Simulation summary

With r2SCAN+rVV10, we obtain for the band of the N-H stretch of hydrogen-bonded NH2 bonded to Si (the higher in wavenumber of 2 such; one mode per cell) at the reacting site before the step N-H* + N-Hf(NH2)3* → (N)2Hf(NH2)2* + NH3 (earlier: HfCl4 binds at N-H and loses Cl as HCl, then NH3 replaces the grafted group's Cl with NH2, releasing HCl (three times)) on (0001)-oriented β-Si3N4 with 6.0 NH2 and 6.0 NH surface species per nm² (in-plane cell area of 1.5 nm²) (remark: such values missed their lab check in r2SCAN+rVV10; rough for a hydrogen-bonded group) an anharmonic wavenumber ν̃_anh (Morse approximation) of 3154 1/cm.